IrNiGe$_{2}$Si$_{2}$ (space group R$\bar{3}$m), bismuth dopant on a germanium site (Bi$_\text{Ge}$), site fraction 1/8 by r²SCAN → lattice parameter a 3.987 Å, lattice parameter c 20.63 Å, doped-site bond distance d$_{avg}$, averaged over the 4 nearest neighbours 2.631 Å, per-atom volume change ΔV/V$_{0}$ 3.752 %
Hf$_{7}$TiC$_{8}$ (space group C2/m) by HSE06 → DOS within ~0.4 eV of E$_{F}$ 0.100 states/eV per atom
MgAuCu2 (space group I4/mmm), (100) surface, 3.9 Å film by r²SCAN → work function Φ 4.01 eV
MgNb$_{2}$Rh$_{3}$ (110) surface (space group P4/mmm), 8.2 Å thick layer by r²SCAN → DOS within ~0.2 eV of E$_{F}$ 0.785 states/eV per atom
Y$_{6}$SiTe$_{3}$S$_{2}$ (010) surface (space group C2/m), 12.2 Å thick layer by rev-vdW-DF2 → work function Φ 3.06 eV
platinum monoboride, (11$\bar{2}$0) thin film, about 9 Å thick, with palladium in place of the outermost platinum by PBEsol → work function Φ 4.82 eV
InRhCu$_{10}$ (space group Cm) by WC (remark: doubtful: it includes the strain energy of another functional's geometry) → ΔE$_{f}$ 0.02 eV per atom
WRu$_{3}$SiGe (space group I4/mmm) by PET-OMat-S (machine-learned potential) → shear modulus (VRH average) 106.3 GPa, E$_{Hill}$ 279.4 GPa, maximum zone-centre vibrational frequency of the computational cell 331.6 1/cm, formation energy referenced to the P4/mmm phases of WRu$_{3}$Si$_{2}$ and WRu$_{3}$Ge$_{2}$ 16.74 meV per atom, Poisson's ratio from the Hill-averaged bulk and shear moduli 0.315, polycrystalline longitudinal elastic wave velocity v$_{l}$ 5.778 km s⁻¹
Hf$_{2}$AlGe$_{4}$ (space group P$\bar{4}$m2) by PET-OMat-S (machine-learned potential) → C44 57.29 GPa, Poisson's ratio from the Hill-averaged bulk and shear moduli 0.278
FrCdCl3 (space group Pm-3m), neutral Fr vacancy, 40-atom cell by PBEsol → calculated largest energy gap near the Fermi level 1.645 eV, calculated ε(lowest unoccupied) − ε(highest occupied) 0.000 eV
chalcopyrite silver aluminum diselenide, rhenium dopant on an aluminum site (Re$_\text{Al}$), site fraction 1/8 by DD-RSH-CAM → calculated ε(lowest unoccupied) − ε(highest occupied) 1.738 eV
SiGe$_{7}$N$_{16}$ (space group R$\bar{3}$) by PET-OMat-S (machine-learned potential) → transverse acoustic velocity v$_{T}$ in polycrystalline form 6.237 km s⁻¹, Debye temperature (elastic) 990.5 K
CaRuBN (100) surface (space group P4/nmm), 5.4 Å thick layer by PET-OMAD-S (machine-learned potential) → specific surface energy 1.76 J m⁻²
Ca$_{2}$VO$_{4}$ (010) surface (space group Pbam), 9.2 Å thick layer by PBEsol+DMFT → maximum long-time d-shell magnetic moment in the paramagnetic phase 1.021 Bohr magnetons, largest instantaneous d-electron local moment 1.558 Bohr magnetons
Nb$_{2}$W$_{2}$O$_{11}$ (space group R$\bar{3}$m), freestanding sheet, layer number N = 1 by rVV10 → E$_{vac}$ − E$_{VBM}$ 8.99 eV
La$_{2}$YPt$_{4}$Ga$_{3}$ (space group C222), lead dopant on a gallium site (Pb$_\text{Ga}$) (8-fold site), site fraction 1/9 by PBEsol → DOS within ~0.4 eV of E$_{F}$ 0.638 states/eV per atom
BaZrO3 (space group Imma), Pb substituting for Ba, 1 in 8 by HSE06 (remark: doubtful) → substitution energy E$_{sub}$ 4.57 eV
elemental silicon (space group P222$_{1}$), neutral silicon vacancy (V$_\text{Si}$) (site 5 of 7), 72 atoms per supercell by SCC-DFTB (tight binding) → calculated ε(lowest unoccupied) − ε(highest occupied) 0.332 eV
ScNi$_{2}$Ge$_{2}$ (100) surface (space group I4/mmm), 5.8 Å thick layer by r²SCAN → work function Φ 4.37 eV
NiAlGe (space group F-43m), (110) surface, 9.9 Å film by SG4 → work function Φ 4.60 eV
FeCoSb4 (space group P2/m), (110) surface, 8.4 Å film by LDA (remark: doubtful) → work function Φ 4.67 eV
AgAl (space group R-3m), Ga substituting for Al (next to 3 Ag and 9 Al), 1 in 16 by r²SCAN → substitution energy E$_{sub}$ 0.15 eV
Pb2CdSSe2 (space group Imm2) by HSE06 → calculated lowest direct bandgap 1.634 eV
Rh$_{2}$ZnGe (110) surface (space group Fm$\bar{3}$m), 10.6 Å thick layer by HSE12s → work function Φ 4.78 eV
Cs$_{2}$TcBr$_{4}$I$_{2}$ (100) surface (space group I4/mmm), 7.8 Å thick layer by r²SCAN → mean nearest-neighbour (NN) spacing 2.833 Å, distance between the top and bottom atomic planes of the slab 7.303 Å, shortest interatomic distance d$_{min}$ 2.501 Å
hexagonal barium titanium oxide by r²SCAN → lattice parameter a 5.727 Å, lattice parameter c 13.95 Å; vs experiment: a = 5.73, c = 14.01 Å (hexagonal)
silver monofluoride (10$\bar{1}$0) surface (space group P6$_{3}$/mmc), 10.6 Å thick layer by r²SCAN → mean nearest-neighbour (NN) spacing 2.382 Å, distance between the top and bottom atomic planes of the slab 9.086 Å, shortest interatomic distance d$_{min}$ 2.327 Å
Au3In, (001) film, about 10 Å thick, with Sb for the outermost In by PBEsol → mean nearest-neighbour (NN) spacing 2.846 Å, thickness t measured between outermost atomic centres 8.403 Å, nearest-neighbor distance between a substituted site and the rest of the film 2.864 Å
Sr$_{2}$IrGe (110) surface (space group Amm2), 9.5 Å thick layer by vdW-DF2 → work function Φ 3.34 eV
ZrSHBr, neutral sulfur-on-bromine antisite defect (S$_\text{Br}$) in a sheet, 48-atom supercell, referenced to the pure elements by r²SCAN+rVV10 → E$_{form}$ 1.31 eV
ZrSiS$_{4}$ (space group P2/m) by rVV10 → compression modulus 40 GPa
SrCaAu$_{2}$Sn$_{2}$ (11$\bar{2}$0) surface (space group P$\bar{3}$m1), 9.6 Å thick layer by LDA → DOS within ~0.2 eV of E$_{F}$ 0.465 states/eV per atom